DFT results

[r2SCAN+rVV10] GeSiSe4 in P2_1/c: density = 4.30 g/cm³, formation energy with respect to competing phases = 0 meV/atom, cohesive energy Ec = 3.68 eV per atom
[DFT (r2SCAN)] WNF in Pbam: density = 9.09 g/cm³, formation energy with respect to competing phases = 318 meV/atom, cohesive energy Ec = 5.67 eV per atom, D(EF) = 0.39 per eV per atom
[r2SCAN+rVV10] Bi2GeS5 in Cmc2_1: density = 5.50 g/cm³, formation energy with respect to competing phases = 145 meV/atom, cohesive energy Ec = 3.36 eV per atom
[DFT (r2SCAN)] rhombohedral perovskite LaAlO3: density = 6.51 g/cm³, formation energy with respect to competing phases = -70 meV/atom, cohesive energy Ec = 6.83 eV per atom [expt.: density = 6.51 g/cm³ (pseudocubic perovskite, single crystal, 298 K)]
[r2SCAN+rVV10] copper chromium niobium sulfide Cu2CrNb2S6 in P-3m1: density = 4.90 g/cm³, formation energy with respect to competing phases = 96 meV/atom, cohesive energy Ec = 4.93 eV per atom, D(EF) = 0.37 per eV per atom
[DFT (r2SCAN)] strontium lanthanum copper oxide SrLa2CuO5 in C2/m: density = 6.26 g/cm³, formation energy with respect to competing phases = 11 meV/atom, cohesive energy Ec = 5.99 eV per atom
[r2SCAN+rVV10] rubidium copper palladium sulfide Rb2CuPd2S4 in Fmmm: density = 4.47 g/cm³, formation energy with respect to competing phases = 33 meV/atom, cohesive energy Ec = 3.78 eV per atom
[r2SCAN+rVV10] manganese arsenide Mn7As3 in C2: density = 6.16 g/cm³, formation energy with respect to competing phases = 176 meV/atom, cohesive energy Ec = 3.51 eV per atom, D(EF) = 0.49 per eV per atom
[DFT (r2SCAN)] CaCuZnMnSe4 in P3m1: density = 4.79 g/cm³, formation energy with respect to competing phases = 34 meV/atom, cohesive energy Ec = 3.65 eV per atom, D(EF) = 0.14 per eV per atom
[r2SCAN+rVV10] GaSi2Sb in Pmn21: density = 4.25 g/cm³, formation energy with respect to competing phases = 45 meV/atom, cohesive energy Ec = 3.92 eV per atom, D(EF) = 0.02 per eV per atom
[r2SCAN+rVV10] BiScSnO5 in Pbam: density = 7.08 g/cm³, formation energy with respect to competing phases = 59 meV/atom, cohesive energy Ec = 5.40 eV per atom
[r2SCAN+U] yttrium nickel cobalt oxide YNiCoO4 in P2_1/m: density = 5.24 g/cm³, formation energy with respect to competing phases = 120 meV/atom
[r2SCAN+rVV10] Cs2SrCdI6 in P-3m1: density = 4.51 g/cm³, cohesive energy Ec = 2.87 eV per atom
[DFT (r2SCAN)] intermetallic LaCu2Au4 in C2/c: density = 13.61 g/cm³, formation energy with respect to competing phases = 58 meV/atom, cohesive energy Ec = 4.05 eV per atom, D(EF) = 0.41 per eV per atom
[r2SCAN+rVV10] gold uranium telluride Au2UTe6 in C2/m: density = 8.52 g/cm³, formation energy with respect to competing phases = 76 meV/atom, cohesive energy Ec = 3.51 eV per atom, D(EF) = 0.25 per eV per atom
[r2SCAN+rVV10] intermetallic Cr2SnBi4 in P2_1/m: density = 9.17 g/cm³, formation energy with respect to competing phases = 70 meV/atom, cohesive energy Ec = 2.95 eV per atom, D(EF) = 0.33 per eV per atom
[r2SCAN+U] scandium fluoride ScF3 in Pnma, nonmagnetic calculation: density = 3.98 g/cm³ [expt.: ScF3 (ScF3(II), orthorhombic, Pnma): density = 4 g/cm³ (X-ray density, metastable phase made at 100 kbar)]
[DFT (r2SCAN)] CaTiVCoCu in P4/nmm: density = 5.09 g/cm³, formation energy with respect to competing phases = 239 meV/atom, cohesive energy Ec = 3.98 eV per atom, D(EF) = 0.48 per eV per atom
[DFT (r2SCAN)] intermetallic Cs3PdPb4 in Pmmn: density = 6.17 g/cm³, formation energy with respect to competing phases = 43 meV/atom, cohesive energy Ec = 2.51 eV per atom, D(EF) = 0.28 per eV per atom
[r2SCAN+rVV10] GeSe3S in Pbcm: density = 4.00 g/cm³, formation energy with respect to competing phases = 52 meV/atom, cohesive energy Ec = 3.21 eV per atom
[r2SCAN+rVV10] zirconium tungsten selenide Zr2WSe7 in P2_1/m: density = 6.22 g/cm³, formation energy with respect to competing phases = 49 meV/atom, cohesive energy Ec = 5.03 eV per atom
[r2SCAN+rVV10] scandium zirconium sulfide Sc2ZrS4 in Cmmm: density = 3.74 g/cm³, formation energy with respect to competing phases = 26 meV/atom, cohesive energy Ec = 5.92 eV per atom, D(EF) = 0.44 per eV per atom
[DFT (r2SCAN)] Y2Sc3Ni3 in P-3m1: density = 4.99 g/cm³, formation energy with respect to competing phases = 122 meV/atom, cohesive energy Ec = 4.51 eV per atom, D(EF) = 0.77 per eV per atom
[DFT (r2SCAN)] CaCu3Ge2V2O12 in Pn-3: density = 5.83 g/cm³, formation energy with respect to competing phases = 62 meV/atom, cohesive energy Ec = 5.16 eV per atom
[r2SCAN+rVV10] zinc aluminum tin oxide ZnAl2SnO6 in Cm: density = 5.43 g/cm³, formation energy with respect to competing phases = 59 meV/atom
[r2SCAN+rVV10] Ag2TaSbO6 in Pmn21: density = 7.48 g/cm³, formation energy with respect to competing phases = 29 meV/atom, cohesive energy Ec = 5.16 eV per atom
[DFT (r2SCAN)] Be2SiON2 in P6_3mc: density = 3.15 g/cm³, formation energy with respect to competing phases = 27 meV/atom, cohesive energy Ec = 6.01 eV per atom
[DFT (r2SCAN)] sodium aluminum oxide NaAlO2 in Pna2_1: density = 2.77 g/cm³, cohesive energy Ec = 5.40 eV per atom [expt.: density = 2.74 g/cm³ (β)]
[DFT (r2SCAN)] intermetallic BaBi in P-62m: density = 6.27 g/cm³, cohesive energy Ec = 3.26 eV per atom
[DFT (r2SCAN)] potassium thallium bismuth fluoride KTlBiF6 in P31c: density = 6.74 g/cm³, formation energy with respect to competing phases = 17 meV/atom, cohesive energy Ec = 3.69 eV per atom
[DFT (r2SCAN)] YSi5 in R-3m: density = 3.14 g/cm³, formation energy with respect to competing phases = 67 meV/atom, cohesive energy Ec = 4.83 eV per atom, D(EF) = 0.15 per eV per atom
[r2SCAN+rVV10] silver sulfide Ag5S3 in P-1: density = 6.77 g/cm³, formation energy with respect to competing phases = 46 meV/atom, cohesive energy Ec = 3.19 eV per atom